Simulation summary

crystal	space group	case	method	remark	surface energy [J/m²]
O7Si2Y2	P21/m, No. 11	(001)-oriented surface	DFT (r2SCAN)	-	1.08
CdMgSeTe	R3m, No. 160	(01-18)-oriented surface	r2SCAN+rVV10	-	0.43
Pt5Se4	P21/c	(10-2) surface	DFT (r2SCAN)	-	0.66
Cs2NaErF6	Fm-3m	(100) surface	DFT (r2SCAN)	-	0.38
ordered TiGe0.5Si1.5	C2221, No. 20	(111)-oriented surface	DFT (r2SCAN)	-	1.67
Cu2O2Pb	C2/c, No. 15	(11-2)-oriented surface	r2SCAN+U	-	0.49
B8V3	Fmmm, No. 69	(021)-oriented surface	DFT (r2SCAN)	-	2.85
Ag2O10PTi2V	Pna21, No. 33	(001)-oriented surface	r2SCAN+rVV10	-	0.91
Sb2Zn	Pbca, No. 61	(100)-oriented surface	DFT (r2SCAN)	-	0.29
V3W	R-3m, No. 166	(11-20)-oriented surface	DFT (PBEsol)	-	2.92
Ga2Hf9MgSb4	I-42m, No. 121	(001)-oriented surface	r2SCAN+rVV10	-	1.81
F2O	Imm2, No. 44	(130)-oriented surface	r2SCAN+rVV10	-	0.09
CaBiF6	R-3	(0001) surface	DFT (r2SCAN)	perhaps lowered by a distortion	0.20
F6HfHg	R-3, No. 148	(01-12)-oriented surface	DFT (r2SCAN)	-	0.28
Os2ReZr6	I4/mcm, No. 140	(112)-oriented surface	DFT (r2SCAN)	-	2.01
IrRhSe3	R-3, No. 148	(0001)-oriented surface	r2SCAN+rVV10	-	1.16
CScSiTc2	Cmcm, No. 63	(102)-oriented surface	DFT (r2SCAN)	-	1.96
Al3Fe6MnV2	Immm, No. 71	(132)-oriented surface	DFT (r2SCAN)	-	2.54
Al3Ga2LiO8	P4332, No. 212	(110)-oriented surface	DFT (r2SCAN)	-	1.82
CuSb2	Fm-3m, No. 225	(100)-oriented surface	r2SCAN+rVV10	-	0.48
C3NbTi2	P-3m1, No. 164	(10-12)-oriented surface	DFT (r2SCAN)	-	1.61
chalcopyrite CuInS2	I-42d, No. 122	(101)-oriented surface	DFT (r2SCAN)	-	0.53
ordered Hg0.5Cd0.5P2	Pc, No. 7	(011)-oriented surface	DFT (r2SCAN)	-	0.49
Al2O4Pt5	P-3m1, No. 164	(01-11)-oriented surface	DFT (r2SCAN)	-	1.57
alpha-PbO2-type GeO2	-	(110)-oriented surface	DFT (PBEsol)	-	1.28
AlLa2O6Sc	P21/c, No. 14	(110)-oriented surface	DFT (r2SCAN)	-	1.42
HgZnO2	I-4m2	(100) surface	r2SCAN+rVV10	-	0.39
N2SrZn2	P-3m1, No. 164	(10-10)-oriented surface	DFT (r2SCAN)	-	0.95
Ag4Al8CaSi	P4mm, No. 99	(103)-oriented surface	DFT (r2SCAN)	-	1.04
YMgB4	Cmmm	(131) surface	DFT (r2SCAN)	-	1.90
Ba4HfO12Ti3	I4mm, No. 107	(310)-oriented surface	DFT (r2SCAN)	-	1.19
Ba8In8O19	Cm, No. 8	(130)-oriented surface	DFT (r2SCAN)	may be polar	1.02